{"compound": "MgSbTe2I", "space_group": "R-3m", "method": "r²SCAN+rVV10", "heat of formation [eV per atom]": -0.62}
{"compound": "Ca6Ga2As2Se5", "space_group": "R-3m", "method": "r²SCAN+rVV10", "net spin moment [μB/atom]": 0.00}
{"compound": "Sc28InAs18Te14", "space_group": "P-3m1", "system": "no spin", "method": "r²SCAN+rVV10", "mass density [g/cm3]": 5.02, "cohesion energy [eV per atom]": 4.93, "DOS at E_F [per eV per atom]": 0.146}
{"compound": "Ba4Ag2As2SeS", "space_group": "P-3m1", "method": "G0W0 from r²SCAN (with r²SCAN's spin-orbit coupling added)", "calculated minimum direct band gap (G0W0+SOC) [eV]": 1.28, "calculated direct QP gap minus fundamental QP gap (G_0W_0, SOC included) [eV]": 0.12}
{"compound": "Lu4GeC2", "space_group": "R-3m", "method": "r²SCAN+D4", "modulus of rigidity (G) [GPa]": 51, "Young modulus [GPa]": 127}
{"compound": "SrLaInS4", "space_group": "Pmc21", "method": "r²SCAN+rVV10", "compression modulus [GPa]": 64}
{"compound": "Ba3SrCa2Mo2O12", "space_group": "P-4m2", "method": "HSE06", "calculated band gap E_g [eV]": 3.52}
{"compound": "AcPt2As2", "space_group": "Pnma", "system": "(001) surface", "method": "r2SCAN", "surface energy γ [J/m²]": 0.83}